Relaxed structures from a DFT study of O on As's site at the perfect screw dislocation in GaAs (F-43m)

They can include metastable forms and reference structures, such as a clean host or a free molecule. Learned potentials proposed many of the starting structures, and made any amorphous part.

The defect in the dipole's cell (As287Ga288O, net moment 1 μB), relaxed in r2SCAN:
576
Lattice="21.2493 -19.6576 2.0034 20.655 19.6576 -2.0062 0 0 16.0337" pbc="T T T"
Ga 30.099 10.227 -0.963
As 13.839 9.355 -0.76
Ga 13.84 6.899 -0.682
As 27.771 9.462 -0.738
Ga 16.149 10.198 -0.613
Ga 23.124 10.259 -0.56
As 16.143 12.66 -0.596
Ga 25.43 13.56 -0.591
As 18.511 6.123 -0.503
As 25.46 6.174 -0.541
Ga 20.822 6.962 -0.479
As 20.811 9.418 -0.529
As 23.116 12.716 -0.51
Ga 18.458 13.479 -0.488
Ga 18.545 3.67 -0.355
As 18.435 15.932 -0.357
Ga 20.736 16.785 -0.316
As 20.663 19.235 -0.06
Ga 40.723 0.4 -0.004
Ga 5.793 0.483 0.102
As 25.697 -3.66 0.39
Ga 14.124 -2.959 0.38
As 5.688 2.923 0.374
Ga 35.956 3.63 0.396
Ga 28.008 -2.805 0.472
Ga 30.035 0.476 0.522
Ga 8.004 3.698 0.613
As 11.855 -3.887 0.691
As 33.669 2.729 0.661
As 8.009 6.164 0.727
As 30.403 -6.934 0.83
Ga 11.81 -6.303 0.772
Ga 31.226 7.039 1.014
As 10.334 9.405 0.975
As 31.272 9.471 1.026
As 9.459 -6.974 1.122
Ga 10.329 6.944 1.058
Ga 32.711 -6.126 1.186
Ga 12.666 10.178 1.2
As 32.693 -3.646 1.26
As 12.733 2.784 1.329
As 28.901 6.274 1.28
Ga 26.61 10.286 1.309
Ga 28.831 3.854 1.435
As 15.019 6.092 1.369
As 17.322 9.386 1.412
As 24.294 9.453 1.432
As 26.614 12.745 1.368
Ga 14.98 13.453 1.406
Ga 7.045 -2.767 1.523
Ga 15.038 3.634 1.522
As 21.989 6.153 1.537
Ga 17.333 6.928 1.474
Ga 24.298 6.996 1.471
Ga 19.638 10.215 1.473
As 19.627 12.67 1.51
Ga 21.936 13.513 1.516
As 4.744 -3.638 1.577
Ga 35.02 -2.907 1.551
As 26.589 2.897 1.648
As 10.718 -0.571 1.658
As 19.713 2.848 1.688
Ga 22.016 3.697 1.68
As 21.904 15.966 1.659
As 34.915 -0.459 1.887
Ga 12.951 0.368 1.916
Ga 26.593 0.42 1.932
As 17.503 -0.457 2.024
As 24.326 -0.405 2.002
Ga 2.285 0.439 1.985
Ga 19.796 0.399 1.972
Ga 37.232 0.375 1.983
As 6.966 -0.332 2.084
As 19.955 -16.808 2.238
Ga 22.274 -15.957 2.276
As 22.193 -3.698 2.289
Ga 17.573 -2.909 2.272
Ga 24.494 -2.845 2.329
As 37.162 2.817 2.34
As 22.271 -13.504 2.43
As 19.919 -6.994 2.439
Ga 22.23 -6.15 2.443
As 15.272 -3.757 2.401
Ga 4.524 3.73 2.389
Ga 17.624 -12.744 2.485
Ga 24.587 -12.665 2.507
As 17.615 -10.288 2.538
As 24.587 -10.207 2.54
Ga 19.93 -9.449 2.486
Ga 15.282 -6.211 2.535
As 15.306 -13.577 2.6
As 26.908 -6.905 2.602
As 29.26 -3.619 2.609
Ga 10.615 -2.917 2.611
Ga 26.903 -9.36 2.673
As 9.178 3.013 2.715
Ga 12.967 -9.481 2.763
As 12.971 -7.032 2.772
Ga 29.239 -6.09 2.777
Ga 32.435 3.668 2.827
As 32.46 6.13 2.889
Ga 29.973 0.632 3.046
Ga 9.082 0.608 3.062
As 11.523 6.109 3.132
Ga 30.093 10.28 3.085
As 33.919 -7.029 3.18
Ga 8.287 -6.1 3.194
Ga 11.528 3.642 3.227
Ga 31.566 -2.905 3.327
As 30.092 3.041 3.342
Ga 13.844 6.915 3.331
Ga 27.75 7.044 3.328
As 13.835 9.374 3.254
As 27.768 9.491 3.3
As 8.316 -3.629 3.36
Ga 16.153 10.189 3.402
As 16.149 12.644 3.424
Ga 25.426 13.549 3.414
As 36.225 -3.751 3.526
As 18.505 6.115 3.507
As 25.45 6.193 3.482
Ga 20.818 6.955 3.533
As 20.808 9.411 3.481
Ga 23.121 10.251 3.453
As 23.113 12.708 3.498
Ga 18.461 13.476 3.52
Ga 3.549 -2.834 3.637
As 16.226 2.811 3.59
Ga 25.448 3.739 3.63
Ga 38.526 -2.909 3.667
As 23.16 2.884 3.721
Ga 18.539 3.658 3.661
As 18.442 15.929 3.651
Ga 20.74 16.786 3.697
As 38.476 -0.457 3.914
As 27.867 -0.339 3.935
As 3.395 -0.393 3.97
As 20.947 -0.429 4.005
Ga 16.27 0.371 3.969
Ga 23.22 0.433 3.983
Ga 33.89 0.364 4.024
Ga 40.764 0.4 3.977
As 20.663 19.236 3.963
As 13.941 -0.484 4.069
Ga 5.661 0.439 4.062
As 23.464 -16.77 4.257
Ga 18.819 -16.001 4.298
As 18.735 -3.731 4.293
Ga 21.034 -2.878 4.265
As 31.659 -0.569 4.331
Ga 21.111 -12.699 4.448
Ga 18.761 -6.184 4.438
As 25.689 -3.643 4.395
Ga 14.083 -2.928 4.387
As 5.706 2.908 4.378
Ga 35.986 3.633 4.416
As 18.799 -13.545 4.464
As 25.757 -13.475 4.517
As 21.103 -10.243 4.492
Ga 23.418 -9.401 4.529
As 16.452 -7.025 4.527
As 23.408 -6.945 4.472
Ga 27.995 -2.779 4.461
Ga 16.458 -9.478 4.562
Ga 25.724 -6.1 4.562
Ga 14.136 -12.754 4.653
Ga 28.072 -12.653 4.691
As 14.143 -10.307 4.718
As 28.074 -10.202 4.699
As 11.748 -3.664 4.678
As 33.688 2.776 4.663
Ga 7.996 3.834 4.67
As 30.41 -6.967 4.842
Ga 11.762 -6.148 4.777
As 7.985 6.255 4.75
Ga 30.401 -9.421 4.928
Ga 31.267 6.955 4.964
As 10.338 9.413 4.986
As 31.285 9.411 5.014
Ga 10.332 6.956 5.064
As 9.447 -6.924 5.156
Ga 32.764 -6.296 5.179
As 32.807 -3.879 5.242
Ga 12.668 10.176 5.238
As 28.943 6.197 5.281
Ga 26.597 10.299 5.332
As 12.724 2.734 5.369
Ga 28.931 3.743 5.421
As 15.013 6.075 5.38
As 17.322 9.377 5.426
As 26.597 12.748 5.39
Ga 14.987 13.439 5.427
Ga 35.081 -2.967 5.549
Ga 7.063 -2.814 5.502
Ga 15.033 3.609 5.541
Ga 17.328 6.918 5.487
Ga 24.295 6.995 5.496
As 24.289 9.452 5.451
Ga 19.637 10.215 5.483
As 19.63 12.672 5.521
Ga 21.942 13.517 5.525
As 4.747 -3.655 5.579
As 26.633 2.924 5.631
As 21.986 6.156 5.554
Ga 9.044 0.556 5.669
As 19.716 2.851 5.707
Ga 22.021 3.702 5.712
As 21.915 15.973 5.669
As 35.153 -0.52 5.877
Ga 26.697 0.477 5.898
As 17.499 -0.462 5.977
As 6.836 -0.39 6.017
As 24.405 -0.384 6.004
Ga 2.296 0.438 6.03
Ga 19.78 0.4 5.959
Ga 37.394 0.363 5.975
Ga 12.855 0.328 6.133
As 20.013 -16.811 6.261
Ga 22.313 -15.96 6.289
As 22.206 -3.685 6.305
Ga 17.563 -2.91 6.271
Ga 24.51 -2.828 6.345
As 37.217 2.801 6.329
As 22.287 -13.506 6.439
As 15.264 -3.763 6.385
Ga 4.534 3.731 6.377
Ga 17.631 -12.735 6.494
Ga 24.598 -12.663 6.518
As 24.588 -10.209 6.548
Ga 19.938 -9.439 6.499
As 19.927 -6.984 6.453
Ga 15.279 -6.216 6.534
Ga 22.239 -6.14 6.455
As 15.317 -13.57 6.608
As 17.624 -10.28 6.552
As 26.9 -6.928 6.603
As 29.226 -3.655 6.587
As 9.17 2.871 6.647
Ga 12.96 -9.48 6.743
Ga 26.907 -9.385 6.675
As 12.961 -7.027 6.725
Ga 29.223 -6.112 6.774
Ga 10.612 -3.017 6.827
Ga 32.429 3.639 6.794
As 31.654 -0.59 6.909
As 32.469 6.098 6.884
Ga 31.573 -3.02 7.132
As 10.699 -0.591 7.082
As 11.507 6.105 7.136
Ga 30.115 10.21 7.091
As 33.922 -7.035 7.241
Ga 8.267 -6.107 7.234
Ga 11.48 3.642 7.202
Ga 13.838 6.894 7.34
Ga 27.777 7.027 7.304
As 13.839 9.349 7.268
As 27.776 9.471 7.296
As 8.273 -3.649 7.41
As 30.128 2.898 7.363
Ga 16.153 10.183 7.416
As 16.15 12.639 7.445
Ga 25.426 13.562 7.435
As 18.51 6.125 7.52
As 25.475 6.18 7.491
Ga 20.82 6.965 7.546
As 20.808 9.42 7.494
Ga 23.12 10.263 7.465
As 23.112 12.719 7.513
Ga 18.461 13.472 7.534
As 36.237 -3.768 7.558
Ga 3.563 -2.826 7.644
As 16.244 2.816 7.609
Ga 38.536 -2.929 7.68
As 23.211 2.89 7.734
Ga 18.542 3.671 7.673
Ga 25.532 3.725 7.669
As 18.442 15.925 7.672
Ga 20.74 16.78 7.708
Ga 33.839 0.286 7.808
As 38.5 -0.484 7.951
As 3.492 -0.381 7.993
As 20.933 -0.419 8.005
As 27.766 -0.398 7.961
Ga 16.43 0.379 7.977
Ga 23.228 0.437 7.97
Ga 40.765 0.395 8.004
As 20.667 19.23 7.968
As 14.189 -0.507 8.06
Ga 5.795 0.483 8.121
As 23.48 -16.768 8.279
Ga 18.854 -15.992 8.304
As 18.725 -3.722 8.3
Ga 21.028 -2.869 8.272
Ga 29.964 0.576 8.271
Ga 18.754 -6.178 8.447
As 25.701 -3.657 8.402
Ga 14.125 -2.958 8.4
As 5.688 2.923 8.393
Ga 36.014 3.591 8.379
As 18.813 -13.541 8.468
As 25.763 -13.472 8.532
Ga 21.121 -12.697 8.453
As 21.11 -10.243 8.499
Ga 23.422 -9.401 8.539
As 16.442 -7.018 8.537
As 23.412 -6.948 8.482
Ga 28.018 -2.814 8.492
Ga 16.449 -9.475 8.571
Ga 25.728 -6.109 8.569
As 33.725 2.689 8.565
Ga 8.003 3.699 8.631
Ga 14.137 -12.753 8.657
Ga 28.07 -12.629 8.737
As 14.128 -10.29 8.724
As 28.075 -10.181 8.725
As 11.854 -3.886 8.712
As 8.009 6.165 8.745
As 30.406 -6.946 8.846
Ga 11.811 -6.302 8.796
Ga 30.408 -9.408 8.941
Ga 31.325 6.876 8.998
As 10.334 9.409 8.996
As 31.312 9.357 9.04
Ga 10.329 6.947 9.076
As 9.465 -6.985 9.158
Ga 32.724 -6.169 9.186
As 32.732 -3.702 9.236
Ga 12.663 10.189 9.224
As 12.727 2.784 9.348
As 28.962 6.246 9.283
Ga 26.612 10.283 9.335
Ga 29.077 3.83 9.419
As 15.016 6.093 9.392
As 17.32 9.384 9.441
As 26.615 12.744 9.391
Ga 14.973 13.462 9.433
Ga 7.042 -2.766 9.547
Ga 15.031 3.635 9.542
Ga 17.33 6.927 9.498
Ga 24.303 6.998 9.492
As 24.295 9.454 9.453
Ga 19.634 10.218 9.496
As 19.623 12.672 9.537
Ga 21.932 13.515 9.539
As 4.74 -3.636 9.601
Ga 35.054 -2.948 9.55
As 21.993 6.153 9.558
As 10.715 -0.57 9.677
As 19.721 2.85 9.712
As 26.754 2.902 9.66
Ga 22.027 3.697 9.708
As 21.9 15.967 9.687
As 34.969 -0.501 9.837
Ga 37.278 0.329 9.938
Ga 12.947 0.369 9.936
Ga 26.639 0.427 9.947
As 17.506 -0.456 10.048
As 24.36 -0.394 10.016
Ga 2.287 0.438 10.009
Ga 19.8 0.401 10.001
As 6.962 -0.33 10.107
As 20.023 -16.813 10.274
Ga 22.32 -15.952 10.305
As 22.205 -3.691 10.306
Ga 17.573 -2.909 10.294
Ga 24.51 -2.837 10.347
As 37.214 2.764 10.304
As 15.271 -3.759 10.422
Ga 4.532 3.733 10.416
As 22.283 -13.499 10.453
Ga 17.626 -12.752 10.495
Ga 24.596 -12.657 10.528
Ga 19.934 -9.447 10.502
As 19.924 -6.991 10.456
Ga 22.235 -6.144 10.46
As 15.316 -13.601 10.602
As 17.621 -10.293 10.554
As 24.596 -10.199 10.559
As 26.922 -6.892 10.616
Ga 15.281 -6.214 10.557
As 29.302 -3.594 10.606
Ga 10.613 -2.917 10.63
Ga 26.911 -9.349 10.69
As 9.176 3.015 10.734
Ga 12.967 -9.489 10.782
As 12.97 -7.039 10.794
Ga 29.255 -6.066 10.788
Ga 30.071 0.597 10.817
Ga 32.749 3.427 10.831
As 32.546 5.96 10.931
Ga 9.08 0.61 11.081
Ga 30.115 10.234 11.071
As 33.912 -7.016 11.211
Ga 8.29 -6.103 11.216
Ga 31.637 -2.815 11.239
Ga 11.524 3.645 11.245
As 11.522 6.113 11.15
Ga 27.78 7.004 11.324
As 13.829 9.387 11.278
As 27.784 9.46 11.308
As 8.316 -3.632 11.381
As 30.312 2.964 11.372
Ga 13.84 6.924 11.352
Ga 16.147 10.201 11.425
Ga 25.424 13.551 11.431
As 18.503 6.113 11.525
As 25.47 6.179 11.488
Ga 20.815 6.957 11.547
As 20.806 9.412 11.498
Ga 23.118 10.253 11.469
As 16.137 12.659 11.452
As 23.112 12.709 11.516
Ga 18.451 13.486 11.544
As 36.211 -3.739 11.564
As 16.221 2.809 11.605
Ga 25.52 3.721 11.615
Ga 38.517 -2.909 11.69
Ga 3.544 -2.833 11.661
As 23.208 2.883 11.727
Ga 18.533 3.657 11.675
As 18.423 15.94 11.683
Ga 20.725 16.788 11.722
As 38.451 -0.46 11.939
As 27.967 -0.325 11.907
Ga 33.979 0.553 11.883
O 34.102 2.546 11.924
As 3.39 -0.393 11.997
As 20.973 -0.426 12.025
Ga 16.266 0.37 11.988
Ga 23.257 0.432 12.005
Ga 40.742 0.391 11.998
As 20.637 19.237 11.991
As 13.937 -0.486 12.087
As 31.769 -0.491 12.09
Ga 5.656 0.441 12.085
As 23.477 -16.771 12.293
Ga 18.851 -16.006 12.311
As 18.741 -3.733 12.311
Ga 21.042 -2.877 12.283
Ga 35.832 3.422 12.27
As 25.717 -3.632 12.405
Ga 14.08 -2.931 12.406
As 5.708 2.91 12.404
As 18.793 -13.557 12.479
As 25.762 -13.471 12.538
Ga 21.107 -12.701 12.467
As 21.102 -10.246 12.509
Ga 23.419 -9.399 12.547
As 16.454 -7.034 12.545
As 23.416 -6.941 12.488
Ga 18.762 -6.188 12.456
Ga 28.032 -2.759 12.461
Ga 16.459 -9.49 12.578
Ga 25.734 -6.091 12.576
Ga 14.149 -12.771 12.658
Ga 28.076 -12.645 12.71
As 14.149 -10.324 12.731
As 28.079 -10.191 12.717
As 11.746 -3.67 12.696
Ga 7.997 3.838 12.691
Ga 11.759 -6.155 12.792
As 7.988 6.261 12.768
Ga 30.404 -9.4 12.945
As 30.413 -6.942 12.858
Ga 31.267 6.903 12.931
As 10.337 9.427 13.002
As 31.291 9.373 13.012
Ga 10.334 6.967 13.081
As 9.453 -6.957 13.161
Ga 32.754 -6.223 13.196
As 32.759 -3.796 13.246
As 28.957 6.144 13.289
Ga 12.661 10.211 13.255
Ga 26.6 10.288 13.33
As 12.723 2.734 13.384
Ga 29.001 3.682 13.415
As 15.012 6.075 13.394
As 17.321 9.38 13.44
As 26.6 12.74 13.397
Ga 14.96 13.499 13.433
Ga 35.012 -2.855 13.533
Ga 7.062 -2.81 13.516
Ga 17.327 6.92 13.502
Ga 24.296 6.989 13.493
As 24.291 9.446 13.457
Ga 19.636 10.217 13.499
As 19.629 12.674 13.536
Ga 21.94 13.518 13.541
As 4.747 -3.654 13.597
As 26.674 2.908 13.636
Ga 15.031 3.61 13.555
As 21.987 6.152 13.56
Ga 9.045 0.558 13.687
As 19.716 2.847 13.71
Ga 22.021 3.698 13.699
As 21.914 15.974 13.684
As 35.061 -0.369 13.875
Ga 26.789 0.465 13.903
As 17.502 -0.466 13.99
As 6.836 -0.388 14.034
As 24.467 -0.384 14.02
Ga 19.785 0.396 13.969
Ga 37.347 0.357 14.011
Ga 12.852 0.328 14.149
Ga 2.276 0.437 14.053
As 19.994 -16.819 14.293
Ga 22.3 -15.963 14.316
As 22.215 -3.691 14.319
Ga 17.563 -2.915 14.285
As 37.061 2.789 14.311
As 15.263 -3.769 14.4
Ga 24.525 -2.831 14.355
Ga 4.526 3.73 14.397
As 22.282 -13.509 14.458
Ga 17.571 -12.816 14.509
Ga 24.595 -12.662 14.535
Ga 19.914 -9.47 14.514
As 19.919 -7.006 14.469
Ga 15.277 -6.224 14.548
Ga 22.234 -6.15 14.47
As 15.235 -13.718 14.606
As 17.594 -10.337 14.567
As 24.589 -10.207 14.565
As 26.907 -6.918 14.62
As 29.239 -3.621 14.607
Ga 12.96 -9.496 14.749
Ga 26.909 -9.376 14.692
As 12.959 -7.04 14.738
As 9.173 2.872 14.664
Ga 29.227 -6.08 14.79
Ga 10.612 -3.017 14.841
As 31.62 -0.469 15.009
As 32.413 6.229 14.965
As 10.698 -0.592 15.098
Ga 8.267 -6.11 15.23
Ga 31.566 -2.889 15.166
Ga 11.483 3.644 15.218
As 11.508 6.107 15.15
As 33.901 -6.989 15.259
Ga 27.762 7.016 15.303
As 8.274 -3.653 15.416
As 29.949 2.837 15.53
Ga 32.067 3.92 15.464
As 36.179 -3.69 15.553
As 16.246 2.814 15.619
Ga 25.489 3.719 15.642
Ga 38.498 -2.903 15.706
Ga 3.562 -2.825 15.659
As 23.181 2.881 15.725
Ga 33.73 0.307 15.904
As 38.443 -0.458 16.004
As 3.489 -0.381 16.006
As 20.938 -0.425 16.012
As 27.808 -0.38 16.034
Ga 16.43 0.377 15.987
Ga 23.238 0.428 15.967
As 14.189 -0.508 16.072
As 23.467 -16.77 16.302
Ga 18.747 -16.003 16.293
As 18.724 -3.729 16.313
Ga 21.028 -2.875 16.282
As 18.783 -13.556 16.485
As 25.762 -13.472 16.548
Ga 21.102 -12.709 16.465
As 21.097 -10.254 16.516
As 23.407 -6.954 16.498
Ga 18.75 -6.186 16.46
Ga 16.441 -9.489 16.582
Ga 23.413 -9.409 16.553
As 16.438 -7.029 16.55
Ga 25.723 -6.113 16.584
Ga 14.138 -12.78 16.67
As 14.12 -10.31 16.733
As 28.076 -10.178 16.742
Ga 28.07 -12.627 16.754
Ga 30.408 -9.398 16.958
